At the r2SCAN+rVV10 level, GaGeCO<sub>6</sub> [P2<sub>1</sub>/c] (remark: the magnetic order is undecided) shows a site magnetic moment (max.) of 0.57 μB, a μ<sub>0M</sub> of 0.00 T and a FM stabilisation energy against the most favourable competing order of 0.0 meV per magnetic atom. According to r²SCAN, NbMoO<sub>2</sub> [Pm] (remark: the magnetic order is undecided) has a site magnetic moment (max.) of 0.49 μB, a μ<sub>0M</sub> of 0.16 T, an absolute spin polarisation at the Fermi level of 21 % and a FM stabilisation energy against the most favourable competing order of 7 meV per magnetic atom. According to r2SCAN+rVV10, CoNi2Zn2P2S2 [Amm2] (remark: the magnetic order is undecided) has a site magnetic moment (max.) of 0.32 μB, a μ<sub>0M</sub> of 0.02 T, an absolute spin polarisation at the Fermi level of 10 % and a FM stabilisation energy against the most favourable competing order of 0.0 meV per magnetic atom. At the r2SCAN+rVV10 level, La<sub>2</sub>CoSb<sub>3</sub> [P4/nmm] (remark: the magnetic order is undecided) shows a site magnetic moment (max.) of 1.42 μB, a μ<sub>0M</sub> of 0.07 T, an absolute spin polarisation at the Fermi level of 12 % and a FM stabilisation energy against the most favourable competing order of 0.0 meV per magnetic atom.